Simulation summary

MoCrO₄ (Cmmm), transition: Curie
functional: PBE+U fit to orders
Curie-Weiss temperature from energy mapping: 194 K
magnon bandwidth W from a fit to the energies of magnetic configurations: 202 meV
spin-wave stiffness D from energy mapping: 159 meV Å²